Computed values

Na2MnSnS4 (I-4) by LDA -> net magnetic moment μ 0.0 μB per atom